NiCuAl4(10-10) [P-3m1, No. 164], 4.9-Å-thick slab
functional: EAM (force field)
surface energy σ: 1.3 J/m²

Ta3W4Mo2(10-10) [P-3m1, No. 164], 7.8-Å-thick slab
functional: vdW-DF-C09
surface energy σ: 3.9 J/m²

Y3Sb2Se(11-20) [P-3m1, No. 164], 4.2-Å-thick slab
functional: HISS+SOC
remark: doubtful: it includes the strain energy of another functional's geometry
surface energy σ: 0.9 J/m²

Pd6Zn2B [Fm-3m], (111) surface, 9.1 Å film
functional: DFT-r2SCAN
surface energy σ: 1.4 J/m²

WCo5Pt6(010) [Cmmm, No. 65], 5.7-Å-thick slab
functional: DFT-r2SCAN
surface energy σ: 2.2 J/m²

ScGe2 [Cmcm], (001) surface, 9.4 Å film
functional: DFT-HSE06
remark: doubtful: it includes the strain energy of another functional's geometry
surface energy σ: 1.2 J/m²

FeRh4Si2(0001) [R-3m, No. 166], 13.3-Å-thick slab
functional: DFT-r2SCAN
remark: doubtful: it includes the strain energy of another functional's geometry
surface energy σ: 1.9 J/m²

PdAg4Zn5(101) [P4/mmm, No. 123], 6.0-Å-thick slab
functional: DFT-r2SCAN
surface energy σ: 1.2 J/m²

RbMnSe2(100) [I-4m2, No. 119], 5.9-Å-thick slab
functional: vdW-DF-cx
remark: doubtful: it includes the strain energy of another functional's geometry
surface energy σ: 0.6 J/m²

Ba2CaUO6(010) [P2_1/c, No. 14], 9.1-Å-thick slab
functional: r2SCAN+D3(BJ)
surface energy σ: 1.3 J/m²

Li2CN2 [I4/mmm], (100) surface, 3.7 Å film
functional: LAK
remark: doubtful: it includes the strain energy of another functional's geometry
surface energy σ: 0.5 J/m²

Ag2TlAsS4(010) [I222, No. 23], 13.6-Å-thick slab
functional: WC
remark: doubtful: it includes the strain energy of another functional's geometry
surface energy σ: 0.2 J/m²

Ni2Si(100) [P4/nmm, No. 129], 15.3-Å-thick slab
functional: HSE03
remark: doubtful: it includes the strain energy of another functional's geometry
surface energy σ: 1.9 J/m²

Rb2MgCl2Br2(100) [I4/mmm, No. 139], 10.0-Å-thick slab
functional: PET-MAD-S 1.6 (machine-learned potential)
surface energy σ: 0.2 J/m²

Ba2N2At(010) [C2/c, No. 15], 6.6-Å-thick slab
functional: PET-MAD-S 1.6 (machine-learned potential)
surface energy σ: 0.4 J/m²

Ag5Cu4 [P31m], (10-10) surface, 12.4 Å film
functional: PET-MAD-S 1.6 (machine-learned potential)
surface energy σ: 1.2 J/m²

TaMo2Si6 [C2/m], (110) surface, 8.5 Å film
functional: BEEF-vdW
remark: doubtful: it includes the strain energy of another functional's geometry
surface energy σ: 2.3 J/m²

NbSn2(100) [I4/mmm, No. 139], 7.3-Å-thick slab
functional: DFT-r2SCAN
surface energy σ: 1.4 J/m²

CaAlAsO [P63mc], (11-20) surface, 3.9 Å film
functional: DFT-HSE06
surface energy σ: 0.7 J/m²

Ag2HgSiSe3Te(010) [Cm, No. 8], 4.2-Å-thick slab
functional: PET-OMAD-S (machine-learned potential)
surface energy σ: 0.3 J/m²

WTiO4(001) [P2_1, No. 4], 15.2-Å-thick slab
functional: WC
remark: doubtful: it includes the strain energy of another functional's geometry
surface energy σ: 1.9 J/m²

Sc4Rh2AuCu(10-10) [R-3m, No. 166], 6.6-Å-thick slab
functional: HISS
remark: doubtful: it includes the strain energy of another functional's geometry
surface energy σ: 1.6 J/m²

Al2BPAs2 [P3m1], (11-20) surface, 5.6 Å film
functional: DFT-PBEsol
surface energy σ: 0.4 J/m²

cation-ordered orthorhombic ZnTiN2(010), 6.5-Å-thick slab
functional: DFT-PBEsol
surface energy σ: 1.7 J/m²

Co3AuSn2(10-10) [P-3m1, No. 164], 14.9-Å-thick slab
functional: r2SCAN+rVV10
remark: doubtful: it includes the strain energy of another functional's geometry
surface energy σ: 1.3 J/m²

CsTl2NbTe4(001) [I-42m, No. 121], 18.0-Å-thick slab
functional: DFT-r2SCAN
surface energy σ: 0.1 J/m²

ZrAuGa [P-6m2], (11-20) surface, 4.3 Å film
functional: DFT-PBEsol
surface energy σ: 1.7 J/m²

Ca2HfO4(100) [Pbam, No. 55], 14.2-Å-thick slab
functional: vdW-DF-C09
surface energy σ: 1.8 J/m²

CoNiAs(110) [F-43m, No. 216], 7.6-Å-thick slab
functional: WC
remark: doubtful: it includes the strain energy of another functional's geometry
surface energy σ: 1.7 J/m²

Cs2TcBr4I2 [I4/mmm], (101) surface, 12.4 Å film
functional: DFT-PBEsol
surface energy σ: 0.1 J/m²

Ag4In(10-11) [R-3m, No. 166], 10.3-Å-thick slab
functional: DFT (LDA)
remark: doubtful: it includes the strain energy of another functional's geometry
surface energy σ: 0.8 J/m²

LaFeSn3(100) [I4mm, No. 107], 9.3-Å-thick slab
functional: DFT-r2SCAN
remark: doubtful: it includes the strain energy of another functional's geometry
surface energy σ: 0.6 J/m²